r2SCAN run on Hf2(AsO4)2(SO4) in Cc finished: wavenumber of the most intense Raman band = 1011 cm-1, Raman peak area percent (strongest line) = 8, scattering efficiency of the strongest Raman-active phonon = 31 ×10⁻⁹ per cm per sr, Raman efficiency (total) = 370 ×10⁻⁹ per cm per sr, mean optical dielectric constant = 2.78
r2SCAN run on magnesium zinc oxide Mg2ZnO3 in P-3m1 finished: wavenumber of the most intense Raman band = 346 cm-1, Raman peak area percent (strongest line) = 38, scattering efficiency of the strongest Raman-active phonon = 16 ×10⁻⁹ per cm per sr, Raman efficiency (total) = 42 ×10⁻⁹ per cm per sr, mean optical dielectric constant = 3.46
r2SCAN run on calcium zinc oxide Ca2ZnO3 in Cmc21 finished: wavenumber of the most intense Raman band = 375 cm-1, Raman peak area percent (strongest line) = 37, scattering efficiency of the strongest Raman-active phonon = 44 ×10⁻⁹ per cm per sr, Raman efficiency (total) = 120 ×10⁻⁹ per cm per sr, mean optical dielectric constant = 3.41
r2SCAN run on barium indium oxide BaIn2O4 in P21/m finished: wavenumber of the most intense Raman band = 510 cm-1, Raman peak area percent (strongest line) = 23, scattering efficiency of the strongest Raman-active phonon = 85 ×10⁻⁹ per cm per sr, Raman efficiency (total) = 380 ×10⁻⁹ per cm per sr, mean optical dielectric constant = 3.92
r2SCAN run on magnesium zinc selenide MgZn7Se8 in F-43m finished: wavenumber of the most intense Raman band = 58 cm-1, Raman peak area percent (strongest line) = 27, scattering efficiency of the strongest Raman-active phonon = 16 ×10⁻⁹ per cm per sr, Raman efficiency (total) = 58 ×10⁻⁹ per cm per sr, mean optical dielectric constant = 6.11
r2SCAN+rVV10 and r2SCAN run on Ag2SiTe3 in Cc finished: wavenumber of the most intense Raman band = 52 cm-1, Raman peak area percent (strongest line) = 17, scattering efficiency of the strongest Raman-active phonon = 14000 ×10⁻⁹ per cm per sr, Raman efficiency (total) = 83000 ×10⁻⁹ per cm per sr, mean optical dielectric constant = 10.78
r2SCAN run on yttrium zirconium oxide Y2ZrO5 in Pnma finished: wavenumber of the most intense Raman band = 408 cm-1, Raman peak area percent (strongest line) = 12, scattering efficiency of the strongest Raman-active phonon = 46 ×10⁻⁹ per cm per sr, Raman efficiency (total) = 390 ×10⁻⁹ per cm per sr, mean optical dielectric constant = 4.67
r2SCAN run on calcium indium gallium oxide Ca2InGaO5 in Cmc21 finished: wavenumber of the most intense Raman band = 612 cm-1, Raman peak area percent (strongest line) = 12, scattering efficiency of the strongest Raman-active phonon = 20 ×10⁻⁹ per cm per sr, Raman efficiency (total) = 170 ×10⁻⁹ per cm per sr, mean optical dielectric constant = 3.73
r2SCAN run on sulvanite Cu3NbSe4 finished: wavenumber of the most intense Raman band = 242 cm-1, Raman peak area percent (strongest line) = 56, scattering efficiency of the strongest Raman-active phonon = 3300 ×10⁻⁹ per cm per sr, Raman efficiency (total) = 5900 ×10⁻⁹ per cm per sr, mean optical dielectric constant = 6.94
r2SCAN run on KCa4(BO3)3 in Ama2 finished: wavenumber of the most intense Raman band = 937 cm-1, Raman peak area percent (strongest line) = 25, scattering efficiency of the strongest Raman-active phonon = 19 ×10⁻⁹ per cm per sr, Raman efficiency (total) = 75 ×10⁻⁹ per cm per sr, mean optical dielectric constant = 2.99
r2SCAN run on Zn4OS3 in P-43m finished: wavenumber of the most intense Raman band = 226 cm-1, Raman peak area percent (strongest line) = 76, scattering efficiency of the strongest Raman-active phonon = 180 ×10⁻⁹ per cm per sr, Raman efficiency (total) = 240 ×10⁻⁹ per cm per sr, mean optical dielectric constant = 5.38
r2SCAN run on half-Heusler TiPtSn finished: wavenumber of the most intense Raman band = 217 cm-1, Raman peak area percent (strongest line) = 95, scattering efficiency of the strongest Raman-active phonon = 12000 ×10⁻⁹ per cm per sr, Raman efficiency (total) = 13000 ×10⁻⁹ per cm per sr, mean optical dielectric constant = 18.22
r2SCAN run on intermetallic ZrCu2Zn in Fm-3m finished: wavenumber of the most intense Raman band = 138 cm-1
r2SCAN run on Zn2GaPN4 in I-4 finished: wavenumber of the most intense Raman band = 617 cm-1, Raman peak area percent (strongest line) = 43, scattering efficiency of the strongest Raman-active phonon = 39 ×10⁻⁹ per cm per sr, Raman efficiency (total) = 90 ×10⁻⁹ per cm per sr, mean optical dielectric constant = 5.13
r2SCAN+rVV10 and r2SCAN run on Sr4SbPO in I4mm finished: wavenumber of the most intense Raman band = 103 cm-1, Raman peak area percent (strongest line) = 52, scattering efficiency of the strongest Raman-active phonon = 230 ×10⁻⁹ per cm per sr, Raman efficiency (total) = 450 ×10⁻⁹ per cm per sr, mean optical dielectric constant = 6.71
r2SCAN run on thortveitite-type Mg2P2O7 finished: wavenumber of the most intense Raman band = 1050 cm-1, Raman peak area percent (strongest line) = 47, scattering efficiency of the strongest Raman-active phonon = 45 ×10⁻⁹ per cm per sr, Raman efficiency (total) = 97 ×10⁻⁹ per cm per sr, mean optical dielectric constant = 2.63